Simulation summary

O_i point defect near the interface of a-HfO2 on a-InGa3Zn2O8, 5.9 Å into the amorphous InGa3Zn2O8 from interface 1, bonded to 1 Ga + 1 O + 1 Zn at charge 0, bonded to 3 Ga at charge -2, Fermi level at the VBM of amorphous InGa3Zn2O8, against O2 molecules by HSE06 (remark: one site in one model; not checked against measurements) -> E_f (q = 0) 1.29 eV
bare Ru(10-10), ordered monolayer of the carboxylic acid C13H26O2 (R-COOH → RCOO* + ½ H2, R = dodecyl), 3.49 molecules per nm², 2 per cell by optB88-vdW on rev-vdW-DF2 geometries (remark: not checked against measurements) -> energy change per molecule on reaction of the gas with the uncoated surface (negative if energy is released) -3.19 eV
Al3Ir in P63/mmc, rearranged defect that began as N on Al's site, begun on the 2b Al site by PBEsol + defect scattering theory (remark: not checked against measurements; the lattice has imaginary phonons in one or more functionals; may not be converged with the cell's size; a host atom left its site as it relaxed; may depend on the cell's size) -> direction-averaged residual resistivity per atomic percent in the dilute limit 96.4 μΩ cm per at.%
gas-phase dissociative electron attachment e⁻ + Sc(iPr)Cl2 → Sc(iPr)Cl + Cl⁻ by ωB97M-V//ωB97X-D3(BJ) (remark: not checked against measurements) -> 0 K thermochemical limit for the reaction 1.77 eV
*AlH(CH3)2 + *RuF5 → *AlH(CH3)2F + *RuF4 on the mixed Al/Ru-terminated RuAl(110) surface by harmonic transition-state theory on r2SCAN+rVV10//rev-vdW-DF2 (remark: the same calculation in rev-vdW-DF2 missed its lab check on barriers; close to its periodic image, so may depend on the cell's size; only an estimate, as no saddle converged; the slab's lower magnetic state isn't used) -> common logarithm of the rate constant of the forward reaction in s⁻¹ per site, at 200 °C and unit coverages 4.4, common logarithm of the rate constant of the forward reaction in s⁻¹ per site, at 300 °C and unit coverages 5.9, common logarithm of the rate constant of the forward reaction in s⁻¹ per site, at 400 °C and unit coverages 7.0
Al(N(CH3)2)3Br* → Al(N(CH3)2)2Br* + N(CH3)2* on the Al-terminated D0₂₃ ZrAl3(110) surface by rev-vdW-DF2 (remark: this method missed its lab check) -> reaction barrier measured from the adsorbed reactant 0.33 eV
F2 on amorphous HfO2 with fluorine at 6.7 per nm², coverage 0.84 per nm², reacted: split into 2 × F (on Hf), 1 F-F bond opened by ωB97M-V//r2SCAN+rVV10 (remark: not checked against measurements; one small patch, and a learned potential made the glass; the surface is metastable, as it has a lower form; other products may be lower) -> ΔE_ads, reactive, from the gas phase (exothermic < 0) -3.97 eV
ordered Hf0.5Zr0.5O2 in Pc, N-for-O substitution paired with a N-for-O substitution, polar orthorhombic phase, Hf and Zr in alternate (001) planes, charge +3, at a 3-fold site of O and a 4-fold site of O, C1 symmetry, local vibrational mode: the only one, mainly a stretch of N-N by r²SCAN (remark: its lab check passed, but had no case like this) -> harmonic vibrational frequency 1924 cm-1, harmonic frequency with ¹⁵N substituted for ¹⁴N at both N atoms of the defect 1859 cm-1